{"compound": "otherwise H-covered Si(001)-(2×1) with SB steps (nonrebonded)", "system": "reaction SnH4(g) → SnH3* + H* (dissociative adsorption) at two neighbouring atoms of a step's edge (bare Si and bare Si), in-plane supercell area 4.73 nm²", "method": "RPBE//r²SCAN+rVV10", "remark": "not checked against measurements", "ΔE_ads before reaction (negative if bound) [eV]": 0.20, "energy change on going from the separated reactants to the product [eV]": -1.93}